- diamond(111) fully capped with H (one H per top C, 1.0 ML), etch step (*C)3CH + CF3(g) → (*C)3C• + CHF3(g) (CF3• taking H), A_cell = 0.88 nm²: HSE06-D3(BJ)//r²SCAN+rVV10 with a ωB97M-V cluster correction (remark: r2SCAN+rVV10 missed its lab check on barriers; semilocal DFT tends to lower or remove radicals' barriers) E(TS) − E(adsorbed reactants) 0.38 eV, ΔE‡ measured from the separated reactants 0.23 eV, backward activation energy E_a,b (adsorbed products as reference) 0.74 eV, overall E_a (max. rise from any state to a later one, incl. desorption) 0.38 eV
- a-InGaZnO (In:Ga:Zn = 2:1:2), In atom (bonded to 4 O and 1 H; to 6 O without the defect; 1.92 Å from the defect) at an O vacancy holding one H (charge -1; as H on metal; the missing O was bonded to 3 In and 1 Ga; nearest metals Ga at 1.8 Å, In at 2.2 Å, In at 2.4 Å, In at 2.5 Å and Ga at 3.4 Å): DFT-r2SCAN (remark: not checked against measurements; a learned potential made the glass; it may ionize in a larger cell; metals trap two of the electrons, and in HSE06 such forms are almost never as stable as charge +1; without the cell's charged background, about 0.2 eV higher per unit of positive charge; with the core hole its sign may differ) initial-state In 1s binding energy relative to the average for indium in the defect-free film -0.39 eV, initial-state contribution to the In 1s binding energy shift, referenced to the same atom with no defect present 0.12 eV
- bare amorphous Al2O3, one impact of a neutral 35 eV Ar atom, normally incident, offset 0.1 Å from the centre of the widest interatomic gap at the top, straight-line path 0.60 Å from the O 1.6 Å below the top and 1.78 Å from the Al 1.7 Å below the top, T_s = 0 K, depth positive into the host from its highest atom, negative above: r²SCAN molecular dynamics (remark: one trajectory, not a mean; a learned potential made the glass) potential energy change at 279.1 fs 11.92 eV
- a-InGaZnO (In:Ga:Zn = 5:1:6), O atom (neighbours Ga at 1.84 Å (which has 4 O), Zn at 2.01 Å (4 O), In at 2.11 Å (5 O); 3.6 Å from the defect) at an O vacancy holding one H (charge -1; as H on metal; the missing O was bonded to 4 Zn; nearest metals Zn at 1.8 Å, Zn at 1.9 Å, Zn at 2.1 Å, Zn at 2.1 Å and Ga at 3.5 Å): LAK ΔSCF on r²SCAN geometries (remark: not checked against measurements; a learned potential made the glass; it may ionize in a larger cell; metals trap two of the electrons, and in HSE06 such forms are almost never as stable as charge +1; without the cell's charged background, about 0.2 eV higher per unit of positive charge) O 1s core-level binding energy shift relative to the O average in the defect-free film 0.25 eV